Task: estimate the harmonic transition-state theory on r2SCAN+rVV10//rev-vdW-DF2 result for the dissociation of cyclo[CH2CH2CHCHCH]* into CpH* and H* on the Mo(321) surface (remark: the same calculation in rev-vdW-DF2 missed its lab check on barriers).
Answer: log10 of the forward rate constant in s⁻¹ at 200 °C 10.1, log10 of the forward rate constant in s⁻¹ at 300 °C 10.5, log10 of the forward rate constant in s⁻¹ at 400 °C 10.8 and lg(k_rev/s⁻¹) at 300 °C, site-normalised, unit coverages 4.8

Q: What does harmonic transition-state theory on r2SCAN+rVV10//rev-vdW-DF2 give for the reaction Si(CH3)(OCH(CH2N(CH3)2)(CH3))* → dmap* + SiCH3* on Cu(111) (dmap: 1-dimethylamino-2-propoxide) (remark: the same calculation in rev-vdW-DF2 missed its lab check on barriers)?
A: The log10 of the forward rate constant in s⁻¹ at 200 °C is 0.1, the log10 of the forward rate constant in s⁻¹ at 300 °C is 2.3, the log10 of the forward rate constant in s⁻¹ at 400 °C is 3.9 and the lg(k_rev/s⁻¹) at 300 °C, site-normalised, unit coverages is 6.0.

Task: estimate the harmonic transition-state theory on rev-vdW-DF2 result for the reaction Ta(CH3)3Cl* → Ta(CH3)3* + Cl* on Al-terminated Al3Ta(110) (remark: this method missed its lab check on barriers).
Answer: log10 of the forward rate constant in s⁻¹ at 200 °C 7.8, log10 of the forward rate constant in s⁻¹ at 300 °C 8.7, log10 of the forward rate constant in s⁻¹ at 400 °C 9.4 and lg(k_rev/s⁻¹) at 300 °C, site-normalised, unit coverages 10.5

Q: What does harmonic transition-state theory on rev-vdW-DF2 give for the reaction CH2C(C)CC(CH)CH2* + O* → CH2C(C)CC(CH)CH* + OH* on Ru(10-15) (remark: this method missed its lab check on barriers)?
A: The log10 of the forward rate constant in site⁻¹ s⁻¹ at 200 °C and unit coverages is -4.4, the log10 of the forward rate constant in site⁻¹ s⁻¹ at 300 °C and unit coverages is -1.4, the log10 of the forward rate constant in site⁻¹ s⁻¹ at 400 °C and unit coverages is 0.8 and the lg(k_rev/s⁻¹) at 300 °C, site-normalised, unit coverages is 4.9.